DFT results

Task: estimate the MACE-MPA-0+D3(BJ) (machine-learned potential) result for K2Ca2SbAs (P4mm, tetragonal).
Answer: Voigt–Reuss–Hill shear modulus 12.41 GPa, E_Hill 32.24 GPa, C11 52.90 GPa, C12 12.31 GPa, C13 18.17 GPa and C33 38.79 GPa

Task: estimate the MACE-MPA-0 (machine-learned potential) result for BaCu2SiS4 (I-42m).
Answer: Voigt–Reuss–Hill shear modulus 10.91 GPa, E_Hill 30.67 GPa, C11 74.60 GPa, C12 72.26 GPa, C13 43.38 GPa and C33 52.68 GPa

Q: What does PET-OMat-S (machine-learned potential) give for CrPdFe3Ni (R3m, rhombohedral)?
A: The Voigt–Reuss–Hill shear modulus is 82.39 GPa, the E_Hill is 206.2 GPa, the Γ-point frequency of the computational cell's topmost phonon branch is 387.2 cm-1, the excess enthalpy over a mechanical mixture of F-43m CrPdNi4 and F-43m CrPdFe4 is -6.468 meV/atom, the Poisson's ratio (Hill) is 0.251 and the longitudinal sound speed in the polycrystalline material is 5.395 km s⁻¹.

Task: estimate the PET-OMAD-S (machine-learned potential) result for Sr2Ir (Fm-3m).
Answer: Voigt–Reuss–Hill shear modulus 18.95 GPa, E_Hill 49.62 GPa, C11 93.24 GPa, C12 18.41 GPa, C44 11.57 GPa and Poisson's ratio (Hill) 0.309

Q: What does DFT-PBEsol give for MgGaAlSe2STe (P1, triclinic)?
A: The Voigt–Reuss–Hill shear modulus is 18.37 GPa, the E_Hill is 47.03 GPa, the Γ-point frequency of the computational cell's topmost phonon branch is 407.3 cm-1, the excess enthalpy over a mechanical mixture of P1 MgGaAlSe3Te and P1 MgGaAlS3Te is 1.584 meV/atom, the Poisson's ratio (Hill) is 0.280 and the longitudinal sound speed in the polycrystalline material is 3.857 km s⁻¹.

Task: estimate the MACE-MPA-0 (machine-learned potential) result for Au6Sn2BiSb3 (Amm2, orthorhombic).
Answer: Voigt–Reuss–Hill shear modulus 11.63 GPa, E_Hill 32.95 GPa, Γ-point frequency of the computational cell's topmost phonon branch 111.3 cm-1, excess enthalpy over a mechanical mixture of I4/mmm Au3SnSb2 and I4/mmm Au3SnBi2 4.024 meV/atom, Poisson's ratio (Hill) 0.416 and longitudinal sound speed in the polycrystalline material 2.681 km s⁻¹

Q: What does GFN1-xTB (tight binding) give for InGa3Al2P2As4 (P1)?
A: The Voigt–Reuss–Hill shear modulus is 27.69 GPa, the E_Hill is 72.49 GPa, the Γ-point frequency of the computational cell's topmost phonon branch is 408.7 cm-1, the Poisson's ratio (Hill) is 0.309, the hardness (Vickers, empirical estimate) is 4.181 GPa and the longitudinal sound speed in the polycrystalline material is 4.741 km s⁻¹.

Q: What does PET-OMAD-S (machine-learned potential) give for CaAl2Te4 (Cccm)?
A: The Voigt–Reuss–Hill shear modulus is 15.09 GPa, the E_Hill is 38.09 GPa, the Poisson's ratio (Hill) is 0.262, the longitudinal sound speed in the polycrystalline material is 3.152 km s⁻¹, the speed of sound (shear waves, polycrystal) is 1.791 km s⁻¹ and the θD^el is 189.8 K.

Q: What does PET-MAD-S 1.6 (machine-learned potential) give for Rb2HfBr6 (Fm-3m, cubic)?
A: The Voigt–Reuss–Hill shear modulus is 6.93 GPa, the E_Hill is 17.72 GPa, the C11 is 19.17 GPa, the C12 is 10.32 GPa, the C44 is 9.37 GPa and the Poisson's ratio (Hill) is 0.277.

Q: What does DFT (r2SCAN) give for LaBiV2O8 (I-4m2, tetragonal)?
A: The Voigt–Reuss–Hill shear modulus is 35.05 GPa, the E_Hill is 95.80 GPa, the Γ-point frequency of the computational cell's topmost phonon branch is 889.1 cm-1, the excess enthalpy over a mechanical mixture of I41/amd BiVO4 and I41/amd LaVO4 is 5.835 meV/atom, the Poisson's ratio (Hill) is 0.366 and the longitudinal sound speed in the polycrystalline material is 5.547 km s⁻¹.

Q: What does MACE-MPA-0 (machine-learned potential) give for VTiSiC3 (P3m1, trigonal)?
A: The Voigt–Reuss–Hill shear modulus is 48.14 GPa, the E_Hill is 129.7 GPa, the C11 is 235.1 GPa, the C12 is 127.7 GPa, the C13 is 69.35 GPa and the C33 is 272.1 GPa.

Q: What does hybrid DFT (HSE06) give for LaTi2MgC (P4/mmm)?
A: The Voigt–Reuss–Hill shear modulus is 49.90 GPa, the E_Hill is 127.3 GPa, the C11 is 163.3 GPa, the C12 is 100.3 GPa, the C13 is 27.15 GPa and the C33 is 216.3 GPa.

Task: estimate the SevenNet-l3i5 (machine-learned potential) result for In2Al3N4Sb (R3m) (remark: doubtful: it relaxed to a cell whose proportions differ from the given one's by over 8%).
Answer: Voigt–Reuss–Hill shear modulus 37.43 GPa, E_Hill 99.35 GPa, C11 156.6 GPa, C12 66.60 GPa, C13 57.52 GPa and C33 187.7 GPa

Task: estimate the SevenNet-0 (machine-learned potential) result for Sr3Sc4O9 (R-3m).
Answer: Voigt–Reuss–Hill shear modulus 59.41 GPa, E_Hill 153.2 GPa, C11 212.8 GPa, C12 74.85 GPa, C13 61.62 GPa and C33 273.2 GPa

Task: estimate the DFT-PBEsol result for Pb5Au2O8 (I4/mmm, tetragonal).
Answer: Voigt–Reuss–Hill shear modulus 23.78 GPa, E_Hill 65.97 GPa, C11 131.8 GPa, C12 123.5 GPa, C13 56.68 GPa and C33 147.0 GPa

Task: estimate the DFT (LDA) result for Ga2SnS (I-42d, tetragonal).
Answer: Voigt–Reuss–Hill shear modulus 29.34 GPa, E_Hill 75.10 GPa, C11 80.98 GPa, C12 47.93 GPa, C13 42.67 GPa and C33 83.50 GPa

Q: What does DFT-PBEsol give for CsVOBr3Cl (P1, triclinic)?
A: The Voigt–Reuss–Hill shear modulus is 3.82 GPa, the E_Hill is 9.90 GPa, the Γ-point frequency of the computational cell's topmost phonon branch is 1046 cm-1, the excess enthalpy over a mechanical mixture of C2 CsVOCl4 and C2 CsVOBr4 is -0.100 meV/atom, the Poisson's ratio (Hill) is 0.296 and the longitudinal sound speed in the polycrystalline material is 1.872 km s⁻¹.

Q: What does DFT-PBEsol give for RbAlSbH (R3m, rhombohedral)?
A: The Voigt–Reuss–Hill shear modulus is 17.08 GPa, the E_Hill is 42.47 GPa, the C11 is 63.00 GPa, the C12 is 23.81 GPa and the C13 is 10.36 GPa.

Q: What does MACE-MPA-0 (machine-learned potential) give for Ti3Ru4Pt (Pmmm, orthorhombic) (remark: doubtful: the cell is unstable against strain in DFT)?
A: The Voigt–Reuss–Hill shear modulus is 83.54 GPa, the E_Hill is 224.8 GPa, the Poisson's ratio (Hill) is 0.345, the longitudinal sound speed in the polycrystalline material is 5.793 km s⁻¹, the speed of sound (shear waves, polycrystal) is 2.816 km s⁻¹ and the θD^el is 385.1 K.

Task: estimate the PET-OMat-S (machine-learned potential) result for NbV5N3 (Cm).
Answer: Voigt–Reuss–Hill shear modulus 110.1 GPa, E_Hill 288.3 GPa, Γ-point frequency of the computational cell's topmost phonon branch 660.8 cm-1, excess enthalpy over a mechanical mixture of P-31m Nb2N and P-31m V2N 35.72 meV/atom, Poisson's ratio (Hill) 0.309 and longitudinal sound speed in the polycrystalline material 7.862 km s⁻¹

Task: estimate the PET-OMat-S (machine-learned potential) result for HgZnSeTe (R3m).
Answer: Voigt–Reuss–Hill shear modulus 16.60 GPa, E_Hill 43.86 GPa, C11 64.06 GPa, C12 27.89 GPa, C13 26.50 GPa and C33 78.61 GPa

Q: What does DFT-PBEsol give for BeSiBiSb (Cc)?
A: The Voigt–Reuss–Hill shear modulus is 36.47 GPa, the E_Hill is 90.07 GPa, the Γ-point frequency of the computational cell's topmost phonon branch is 502.2 cm-1, the excess enthalpy over a mechanical mixture of I-42d BeSiSb2 and I-42d BeSiBi2 is 0.781 meV/atom, the Poisson's ratio (Hill) is 0.235 and the longitudinal sound speed in the polycrystalline material is 4.184 km s⁻¹.

Q: What does DFT-PBEsol give for InGaAlN3 (P3m1)?
A: The Voigt–Reuss–Hill shear modulus is 81.88 GPa, the E_Hill is 211.5 GPa, the C11 is 295.6 GPa, the C12 is 105.1 GPa and the C13 is 89.40 GPa.

Q: What does rVV10 give for In2AlGaO6 (Cm, monoclinic)?
A: The Voigt–Reuss–Hill shear modulus is 40.46 GPa, the E_Hill is 102.4 GPa, the Γ-point frequency of the computational cell's topmost phonon branch is 747.2 cm-1, the excess enthalpy over a mechanical mixture of Cmc21 InAlO3 and Cmc21 InGaO3 is 2.583 meV/atom and the Poisson's ratio (Hill) is 0.265.